DFT results

Q: What does DFT (r2SCAN) give for Ge (Fd-3m) with Pb on 3.12% of the Ge sites (1.4×10²¹ cm⁻³) (periodic array of neutral dopants, at the undoped r2SCAN lattice, site symmetry -43m) (remark: not checked against measurements)?
A: The average bond length around Pb is 2.634 angstrom, the off-centre displacement of lead is 0.00 angstrom and the mean radius R_1 of the replaced atom's first coordination shell in the dopant-free host is 2.458 angstrom.